{"formula": "α-lithium antimonide", "case": "+1.2% isotropic strain within the (0001) plane", "xc": "PBEsol", "strain normal to the (0001) plane [%]": -0.047}
{"formula": "epsilon carbide (Fe3C)", "case": "-0.75% isotropic strain within the (0001) plane", "xc": "PBEsol", "strain normal to the (0001) plane [%]": 0.664}
{"formula": "In4Ga2Te3Se3", "sg": "P3m1", "case": "-1.2% isotropic strain within the (0001) plane", "xc": "HSE06+D3", "strain normal to the (0001) plane [%]": 0.845}
{"formula": "Fe5Sn", "sg": "P-3m1", "case": "-3% isotropic strain within the (0001) plane", "xc": "PBEsol", "strain normal to the (0001) plane [%]": 2.750}